First-principles data

Compound	Symmetry	System	Functional	Cell volume per atom [Å³ per atom]
ordered CsGeBr₁.₅I₁.₅	Pmmm, orthorhombic	at 0.5 GPa	GGA-PBE	38.7
Sc4InN5	R-3m	+0.75% biaxial strain in the (10-10) plane	GGA-PBE	12.0
NbLi₂AsO₆	R3, rhombohedral	-	GGA-PBE	10.7
ordered Na₀.₅Li₀.₅S	P3m1, trigonal	-	PBEsol+D3(BJ)	18.0